Relaxed structures from a DFT study of Ru(tmm)(CO)2 adsorbed on Al/Ru-terminated RuAl(110)

They can include metastable forms and reference structures, such as a clean host or a free molecule. Learned potentials proposed many of the starting structures, and made any amorphous part.

A slab (Al32C6H6O2Ru33), relaxed in rev-vdW-DF2 with the first 32 atoms held:
79
Lattice="10.3674 0 0 -3.4558 9.7744 0 0 0 25" pbc="T T F"
Ru 0.864 1.222 6
Al 3.456 1.222 6
Ru 6.048 1.222 6
Al 8.639 1.222 6
Al 0 3.665 6
Ru 2.592 3.665 6
Al 5.184 3.665 6
Ru 7.776 3.665 6
Ru -0.864 6.109 6
Al 1.728 6.109 6
Ru 4.32 6.109 6
Al 6.912 6.109 6
Al -1.728 8.553 6
Ru 0.864 8.553 6
Al 3.456 8.553 6
Ru 6.048 8.553 6
Al 0 0 8.116
Ru 2.592 0 8.116
Al 5.184 0 8.116
Ru 7.776 0 8.116
Ru -0.864 2.444 8.116
Al 1.728 2.444 8.116
Ru 4.32 2.444 8.116
Al 6.912 2.444 8.116
Al -1.728 4.887 8.116
Ru 0.864 4.887 8.116
Al 3.456 4.887 8.116
Ru 6.048 4.887 8.116
Ru -2.592 7.331 8.116
Al 0 7.331 8.116
Ru 2.592 7.331 8.116
Al 5.184 7.331 8.116
Ru 0.875 1.216 10.196
Al 3.455 1.227 10.231
Ru 6.053 1.221 10.227
Al -0.013 3.653 10.225
Ru 2.588 3.667 10.194
Al 5.179 3.675 10.231
Ru 7.777 3.651 10.203
Ru -0.868 6.108 10.203
Al 1.725 6.116 10.222
Ru 4.324 6.107 10.202
Al 6.905 6.079 10.23
Ru 6.062 8.539 10.225
Al -1.697 8.559 10.226
Ru 0.878 8.562 10.195
Al 3.487 8.558 10.236
Al 8.652 1.198 10.251
Al -3.359 9.722 12.233
Al 6.944 2.409 12.253
Al 1.643 2.5 12.276
Al 8.602 4.821 12.338
Ru 0.794 4.915 12.286
Al 3.358 4.948 12.295
Ru -2.526 7.275 12.273
Al 5.228 7.31 12.295
Al 0.039 7.365 12.333
Ru 2.608 7.353 12.295
Al 1.808 9.748 12.267
Ru 2.649 0.043 12.385
Ru 9.48 2.391 12.384
Ru 5.996 4.854 12.397
Ru 4.166 2.551 12.466
Ru 4.385 9.719 12.641
C 3.917 1.042 13.869
C 5.523 3.307 13.85
C 9.444 0.751 14.135
Ru 5.868 1.373 14.265
H 0.025 0.216 14.37
C 4.748 8.416 14.45
H 9.557 1.828 14.452
H 5.691 7.847 14.535
O 3.056 0.534 14.609
O 5.702 4.249 14.64
C 8.296 0.06 14.751
H 3.91 7.883 14.913
C 7.338 0.728 15.606
H 7.692 1.66 16.072
H 6.815 0.069 16.315

A slab (Al32C6H6O2Ru33), relaxed in rev-vdW-DF2 with the first 32 atoms held:
79
Lattice="10.3674 0 0 -3.4558 9.7744 0 0 0 25" pbc="T T F"
Ru 0.864 1.222 6
Al 3.456 1.222 6
Ru 6.048 1.222 6
Al 8.639 1.222 6
Al 0 3.665 6
Ru 2.592 3.665 6
Al 5.184 3.665 6
Ru 7.776 3.665 6
Ru -0.864 6.109 6
Al 1.728 6.109 6
Ru 4.32 6.109 6
Al 6.912 6.109 6
Al -1.728 8.553 6
Ru 0.864 8.553 6
Al 3.456 8.553 6
Ru 6.048 8.553 6
Al 0 0 8.116
Ru 2.592 0 8.116
Al 5.184 0 8.116
Ru 7.776 0 8.116
Ru -0.864 2.444 8.116
Al 1.728 2.444 8.116
Ru 4.32 2.444 8.116
Al 6.912 2.444 8.116
Al -1.728 4.887 8.116
Ru 0.864 4.887 8.116
Al 3.456 4.887 8.116
Ru 6.048 4.887 8.116
Ru -2.592 7.331 8.116
Al 0 7.331 8.116
Ru 2.592 7.331 8.116
Al 5.184 7.331 8.116
Ru 0.869 1.214 10.219
Al 3.464 1.249 10.213
Ru 6.076 1.208 10.203
Al 5.163 3.634 10.188
Ru 2.556 3.688 10.197
Ru 7.76 3.66 10.192
Ru -0.841 6.094 10.203
Ru 4.325 6.089 10.232
Al 6.917 6.13 10.229
Al 1.761 6.164 10.238
Al -1.738 8.54 10.212
Al 3.451 8.521 10.232
Ru 0.868 8.575 10.209
Ru 6.042 8.562 10.226
Al 8.662 1.233 10.256
Al -0.022 3.632 10.254
Al 8.528 4.907 12.238
Al 0.023 7.404 12.226
Ru 2.529 0.041 12.279
Al 5.128 0.034 12.283
Al 6.954 2.399 12.335
Al 1.765 2.468 12.308
Ru 4.34 2.477 12.309
Ru 5.992 4.802 12.26
Al 3.388 4.896 12.301
Al 5.202 7.299 12.29
Ru 4.294 9.737 12.304
Al 10.311 0.019 12.379
Ru -0.842 2.466 12.426
Ru 0.807 4.869 12.365
Ru 7.741 7.345 12.509
Ru 2.625 7.359 12.6
C -0.242 4.357 14.003
Ru -0.677 6.265 14.227
C 7.713 6.951 14.417
C 2.524 8.747 14.375
C 3.389 6.488 14.534
O -0.562 3.297 14.559
H 3.523 9.155 14.621
H 1.727 9.457 14.647
C 2.268 7.365 14.742
H 3.255 5.439 14.828
H 4.387 6.863 14.795
C 0.989 6.926 15.351
O 7.235 6.933 15.508
H 0.455 7.785 15.807
H 1.155 6.141 16.106

A slab (Al32C6H6O2Ru33), relaxed in rev-vdW-DF2 with the first 32 atoms held:
79
Lattice="10.3674 0 0 -3.4558 9.7744 0 0 0 25" pbc="T T F"
Ru 0.864 1.222 6
Al 3.456 1.222 6
Ru 6.048 1.222 6
Al 8.639 1.222 6
Al 0 3.665 6
Ru 2.592 3.665 6
Al 5.184 3.665 6
Ru 7.776 3.665 6
Ru -0.864 6.109 6
Al 1.728 6.109 6
Ru 4.32 6.109 6
Al 6.912 6.109 6
Al -1.728 8.553 6
Ru 0.864 8.553 6
Al 3.456 8.553 6
Ru 6.048 8.553 6
Al 0 0 8.116
Ru 2.592 0 8.116
Al 5.184 0 8.116
Ru 7.776 0 8.116
Ru -0.864 2.444 8.116
Al 1.728 2.444 8.116
Ru 4.32 2.444 8.116
Al 6.912 2.444 8.116
Al -1.728 4.887 8.116
Ru 0.864 4.887 8.116
Al 3.456 4.887 8.116
Ru 6.048 4.887 8.116
Ru -2.592 7.331 8.116
Al 0 7.331 8.116
Ru 2.592 7.331 8.116
Al 5.184 7.331 8.116
Ru 0.855 1.23 10.196
Al 3.448 1.205 10.225
Ru 6.048 1.218 10.203
Al 8.634 1.253 10.226
Al 0.005 3.665 10.23
Ru 2.595 3.662 10.194
Al 5.191 3.665 10.221
Ru 7.78 3.681 10.195
Ru -0.867 6.114 10.227
Al 1.738 6.108 10.231
Ru 4.316 6.113 10.202
Al 6.906 6.139 10.236
Ru 0.849 8.549 10.203
Al 3.429 8.536 10.23
Ru 6.029 8.561 10.225
Al -1.755 8.557 10.252
Al 10.286 0.073 12.234
Ru 7.701 0.042 12.272
Al 1.809 2.381 12.277
Ru 4.369 2.388 12.286
Al 6.931 2.49 12.333
Al 3.545 4.815 12.296
Ru 6.063 4.909 12.295
Al 8.587 4.952 12.268
Al -0.044 7.35 12.253
Al 5.148 7.364 12.293
Al 1.677 9.716 12.338
Ru -0.842 2.511 12.386
Ru 2.577 7.271 12.397
Ru -0.906 9.734 12.387
Ru 1.016 4.777 12.466
Ru 7.701 7.373 12.641
C 1.276 6.308 13.85
C -0.325 4.038 13.869
C -2.442 9.15 14.136
Ru -0.662 5.988 14.265
H 0.194 0.091 14.373
C 6.348 7.282 14.448
H 5.499 7.985 14.529
H -1.462 9.615 14.452
O -0.515 3.057 14.609
O 2.106 6.795 14.636
C -2.712 7.837 14.751
H 6.12 6.315 14.911
C -1.767 7.153 15.606
H -1.011 7.795 16.083
H -2.219 6.435 16.308

A slab (Al32C6H6O2Ru33), relaxed in rev-vdW-DF2 with the first 32 atoms held:
79
Lattice="10.3674 0 0 -3.4558 9.7744 0 0 0 25" pbc="T T F"
Ru 0.864 1.222 6
Al 3.456 1.222 6
Ru 6.048 1.222 6
Al 8.639 1.222 6
Al 0 3.665 6
Ru 2.592 3.665 6
Al 5.184 3.665 6
Ru 7.776 3.665 6
Ru -0.864 6.109 6
Al 1.728 6.109 6
Ru 4.32 6.109 6
Al 6.912 6.109 6
Al -1.728 8.553 6
Ru 0.864 8.553 6
Al 3.456 8.553 6
Ru 6.048 8.553 6
Al 0 0 8.116
Ru 2.592 0 8.116
Al 5.184 0 8.116
Ru 7.776 0 8.116
Ru -0.864 2.444 8.116
Al 1.728 2.444 8.116
Ru 4.32 2.444 8.116
Al 6.912 2.444 8.116
Al -1.728 4.887 8.116
Ru 0.864 4.887 8.116
Al 3.456 4.887 8.116
Ru 6.048 4.887 8.116
Ru -2.592 7.331 8.116
Al 0 7.331 8.116
Ru 2.592 7.331 8.116
Al 5.184 7.331 8.116
Ru 0.848 1.234 10.213
Al 3.423 1.186 10.249
Ru 6.033 1.226 10.204
Al 8.621 1.208 10.239
Al -0.001 3.669 10.17
Ru 2.61 3.656 10.222
Al 5.205 3.684 10.212
Ru 7.789 3.664 10.198
Ru -0.876 6.122 10.213
Al 1.716 6.083 10.226
Ru 4.29 6.121 10.22
Al 6.898 6.094 10.211
Ru 0.878 8.53 10.222
Ru 6.054 8.55 10.209
Al -1.716 8.597 10.22
Al 3.473 8.572 10.224
Al 5.12 0.056 12.252
Al 10.332 0.055 12.306
Al 1.735 2.425 12.318
Al 6.939 2.418 12.318
Ru -0.85 2.54 12.276
Ru 4.328 2.479 12.275
Al -1.731 4.944 12.341
Al 3.514 4.869 12.324
Ru 6.085 4.865 12.327
Al 5.231 7.28 12.307
Al -0.06 7.391 12.281
Ru 7.76 7.37 12.268
Ru 0.886 4.899 12.401
Ru 4.305 9.724 12.407
Ru 2.546 0.024 12.537
Ru 2.636 7.312 12.492
C 1.485 6.183 13.768
C 2.997 8.726 13.931
Ru 1.008 8.55 14.391
C 2.014 0.8 14.532
H 4.6 1.713 14.49
O 3.881 9.236 14.63
H 1.927 1.892 14.687
H 1.072 0.347 14.874
O 1.194 6.405 14.954
C 4.483 0.81 15.12
C 3.163 0.28 15.295
H 5.223 0.749 15.926
H -1.266 8.266 16.062
C -0.341 8.848 16.054
H 0.309 8.716 16.925
